CaS(100)/Ba₃W₂O₉(011̄2) interface
functional: r2SCAN+rVV10
ideal work of separation: 0.576 J/m^2
shortest interfacial contact distance: 2.28 Å
dipole potential step across the interface: 0.277 eV

Im-3m Li(100) on Cmcm ZrSi2(010)
functional: r2SCAN+rVV10
shortest interfacial contact distance: 2.57 Å
contact potential Vc: -2.36 eV

monolayer PdS2 on Pt3Sn(111)
functional: r2SCAN+rVV10 with HSE06 band edges
remark: this method failed a lab check: a barrier's change between two contacts, against spectra
electron Schottky barrier: 0.668 eV
hole Schottky barrier: 1.57 eV

Cu₃Au(100)/CoPt(001) interface, fit 2
functional: r2SCAN+rVV10
ideal work of separation: 4.47 J/m^2
shortest interfacial contact distance: 2.50 Å
contact potential Vc: 0.0191 eV

Rh deposited on GaAs(001)
functional: r2SCAN with HSE06 band edges
remark: this method failed a lab check: a barrier's change between two contacts on one III–V crystal; this method failed a lab check: a barrier's change between two nitrides or other such compounds on Si or Ge
electron Schottky barrier: 0.687 eV
hole Schottky barrier: 0.539 eV
measured: Rh on GaAs: Schottky barrier for electrons 0.9 eV (300 K, n-type, highest reported value)

Pn-3m Ag2O(110) on R-3m CaCN2(11-20)
functional: r2SCAN+rVV10 with HSE06 band edges
barrier height for holes going from Ag₂O to CaCN₂: 0.606 eV
barrier height for electrons going from CaCN₂ to Ag₂O: -3.22 eV

HoTe(100)/BaZrO₃(100) interface, fit 2
functional: r2SCAN+rVV10
remark: this method failed a lab check: work of separation
ideal work of separation: 0.577 J/m^2

Fm-3m KCl(100) on P63/mmc BaAgP(10-10)
functional: r2SCAN+rVV10
ideal work of separation: 0.378 J/m^2
shortest interfacial contact distance: 2.64 Å
dipole potential step across the interface: -2.04 eV

WP₂(010)/Mg(101̄0) interface
functional: r2SCAN+rVV10
ideal work of separation: 1.73 J/m^2
shortest interfacial contact distance: 2.50 Å
contact potential Vc: 1.23 eV

F-43m GaSb(110) on F-43m YNiSb(110)
functional: r2SCAN+rVV10 with HSE06 band edges
barrier height for holes going from GaSb to YNiSb: -0.233 eV
barrier height for electrons going from YNiSb to GaSb: -0.0192 eV

SiC(111)A (F4̄3m)/Be₂C(111) stack, fit 2
functional: r2SCAN+rVV10 with HSE06 band edges
barrier height for holes going from SiC to Be₂C: -0.367 eV
barrier height for electrons going from Be₂C to SiC: -0.0519 eV

Nb(110)/CuGaS₂(101) interface
functional: r2SCAN+rVV10
shortest interfacial contact distance: 2.43 Å
dipole potential step across the interface: 0.111 eV

CaF₂(111)/cubic ZnS(111)A interface, fit 2
functional: r2SCAN+rVV10
ideal work of separation: 0.692 J/m^2
shortest interfacial contact distance: 2.15 Å
dipole potential step across the interface: -0.810 eV

SrBi₂O₄(100)/BaSnO₃(100) interface, fit 2
functional: r2SCAN+rVV10
ideal work of separation: 0.711 J/m^2
shortest interfacial contact distance: 2.16 Å
dipole potential step across the interface: -1.03 eV

a-HfO₂–Zn₃Co interface
functional: r²SCAN
remark: a learned potential made the glass; this method failed a lab check: effective work function on HfO₂
effective workfunction Φ_eff: 3.82 eV

R-3m CuRhO2(01-12) on F-43m AlAs(110)
functional: r2SCAN+rVV10 with HSE06 band edges
barrier height for holes going from CuRhO₂ to AlAs: -0.616 eV
barrier height for electrons going from AlAs to CuRhO₂: -0.305 eV